Computed values

[r2SCAN with HSE06 band edges] ScTiSbO6 (space group P-31c), Ti on Sc's site, in the growth that favours it most: midgap formation energy = 0.17 eV
[r2SCAN+rVV10 with HSE06 band edges] rhombohedral thallium bismuth telluride TlBiTe2 (space group R-3m), Tl_i, optimal growth conditions for forming the defect: midgap formation energy = 1.29 eV